Crystal & Space group & System & Method & Remark & Result \\
\hline
Cs$_2$KAt$_3$ & P-3m1 & - & WC & - & calculated lowest direct band-gap energy E$_{dir}$ 3.035 eV \\
Y$_4$Au$_3$Li & P4/mmm & +2.4% equibiaxial strain in (001), other strain components zero & r2SCAN meta-GGA & - & density of states N(E) averaged over approximately E$_F$ ± 0.2 eV 0.591 states/eV per atom; strain energy 12.95 meV/atom; mean in-plane stress (negative in compression) 3.478 GPa \\
BaAu$_2$Sn & R-3m & - & DFT (PBEsol) & without LO-TO splitting & highest phonon wavenumber at q = 0 (without LO–TO splitting) 140 cm⁻¹ \\
Tl$_2$MnSnS$_4$ & I-42m & - & r2SCAN meta-GGA & - & net spin moment 0.0 μB per atom \\